DFT results

Task: estimate the DFT (PBEsol) result for Sr3Sc4O9 in R-3.
Answer: average electron effective mass 0.79 mₑ

Q: What does EAM (force field) give for MgTiPtCu in F-43m?
A: The volume per atom is 16.5 Å³ per atom.

Q: What does r2SCAN meta-GGA give for Hg2Zn4S3Se3 in P3m1 (+2% uniaxial strain along [0001]) (remark: without LO-TO splitting)?
A: The highest optical phonon frequency at Γ is 324 1/cm.

Task: estimate the WC result for Ba2NiSi3 in Pmm2.
Answer: DOS near EF (about ±0.2 eV) 0.620 states/eV per atom

Task: estimate the GW (G0W0@r2SCAN) result for CaPb2SnTe4 in P4/mmm (on the lattice of SrPb2SnTe4).
Answer: calculated Eg (direct) 0.938 eV

Q: What does HSE06 hybrid DFT give for Be2HF3 in C2?
A: The calculated band gap Eg is 9.00 eV.

Task: estimate the vdW-DF3-opt2 result for CuPt-ordered Ga0.5Al0.5As in R3m (at 1 GPa).
Answer: volume per atom 22.9 Å³ per atom

Task: estimate the HSE06 hybrid DFT result for TiWGe in P4/nmm.
Answer: formation enthalpy -0.01 eV/atom

Q: What does DFT (PBEsol) give for ScRh2Ag in P4/mmm?
A: The DOS near EF (about ±0.2 eV) is 1.211 states/eV per atom, the mean magnitude of the group velocity on the Fermi surface is 2.988 10⁵ m/s, the G_VRH is 69.66 GPa, the Young's modulus (Voigt–Reuss–Hill average) is 184.3 GPa, the elastic constant C11 is 236.6 GPa and the elastic constant C12 is 134.1 GPa.

Task: estimate the HSE06 hybrid DFT result for AuGaS2 in I-42d.
Answer: calculated Eg (direct) 1.050 eV

Q: What does r2SCAN meta-GGA give for A15 Mo3Sn in Pm-3n (+1.6% biaxial strain in the (110) plane, other dimensions held)?
A: The avg. NN distance rNN is 2.643 Å, the distance from tin to the closest atom in its first coordination shell is 2.858 Å and the longest Sn–neighbour distance in the first coordination sphere is 2.888 Å.

Q: What does r2SCAN meta-GGA give for K3InBr4 in I4/mmm (+2.4% biaxial strain in the (001) plane) (remark: without LO-TO splitting)?
A: The highest optical phonon frequency at Γ is 127 1/cm.

Q: What does rVV10 give for TiSeHI in Cm?
A: The volume per atom is 19.2 Å³ per atom.

Q: What does PET-OMat-S (machine-learned potential) give for GeSi6C in R3m?
A: The frequency of the lowest Γ-point optical mode (negative values denote imaginary frequencies) is 87.58 1/cm.

Task: estimate the GAM result for HgGa4P4S in R3m.
Answer: mh* (harmonic average over directions) 0.260 mₑ

Task: estimate the r2SCAN+D4 result for CdInGaSe2Te2 in C2 (remark: without LO-TO splitting).
Answer: highest optical phonon frequency at Γ 239 1/cm